Simulation summary

Calculations on cadmium telluride (F-43m, #216) (pure shear stress on the (001) plane in the [110] direction) with r2SCAN yield a strain energy (at 21% shear strain) of 92.3 meV/atom, a strain energy (at 24.5% shear strain) of 123.2 meV/atom, a strain energy (at 28% shear strain) of 157.0 meV/atom, a strain energy (at 31.5% shear strain) of 192.9 meV/atom, a strain energy (at 33.7% shear strain) of 214.8 meV/atom and a strain energy (at 35% shear strain) of 228.8 meV/atom. Calculations on nickel monoaluminide (Pm-3m, #221) (pure shear stress on the (112) plane in the [11-1] direction) with r2SCAN (remark: past the first instability in r2SCAN) yield a strain energy (at 35% shear strain) of 304.7 meV/atom.